{"compound": "Tb₄RhCd", "space_group": "F4̄3m, no. 216", "method": "r²SCAN", "L* value": 79, "a* (CIELAB colour)": -3, "CIELAB b*": -3, "C*ab": 5}
{"compound": "TaNiPd₂", "space_group": "Pmmn, no. 59", "method": "r²SCAN", "L* value": 80, "a* (CIELAB colour)": 0.00, "CIELAB b*": 1, "C*ab": 1}
{"compound": "Pr₂Pd₃Ge₅", "space_group": "Ibam, no. 72", "method": "r²SCAN", "L* value": 78, "a* (CIELAB colour)": 1, "CIELAB b*": 3, "C*ab": 3}
{"compound": "Zr2NiZn6", "space_group": "P-3m1", "method": "r²SCAN", "L* value": 79, "a* (CIELAB colour)": -1, "CIELAB b*": 0.00, "C*ab": 1}
{"compound": "Mg2Ga5", "space_group": "I4/mmm", "method": "r²SCAN", "L* value": 87, "a* (CIELAB colour)": -3, "CIELAB b*": -1, "C*ab": 3}
{"compound": "Ti3RhGe2", "space_group": "Immm", "method": "r²SCAN", "L* value": 77, "a* (CIELAB colour)": 3, "CIELAB b*": 4, "C*ab": 5}
{"compound": "Zn₁₁AlSn", "space_group": "C2/m, no. 12", "method": "r²SCAN", "L* value": 95, "a* (CIELAB colour)": 0.00, "CIELAB b*": 0.00, "C*ab": 0.00}
{"compound": "La6In5Al", "space_group": "Immm", "method": "r²SCAN", "L* value": 82, "a* (CIELAB colour)": -5, "CIELAB b*": 1, "C*ab": 5}
{"compound": "CuZnSn", "space_group": "F4̄3m, no. 216", "method": "r²SCAN", "L* value": 80, "a* (CIELAB colour)": -6, "CIELAB b*": -17, "C*ab": 18}
{"compound": "TiNi₄Ge", "space_group": "C2/m, no. 12", "method": "r²SCAN", "L* value": 76, "a* (CIELAB colour)": 3, "CIELAB b*": -8, "C*ab": 9}
{"compound": "SrNi₂In₉", "space_group": "P6/mmm, no. 191", "method": "r²SCAN", "L* value": 86, "a* (CIELAB colour)": 1, "CIELAB b*": 1, "C*ab": 2}
{"compound": "SrAg₁₀Al₂", "space_group": "Fmmm, no. 69", "method": "r²SCAN", "L* value": 91, "a* (CIELAB colour)": 0.00, "CIELAB b*": 3, "C*ab": 3}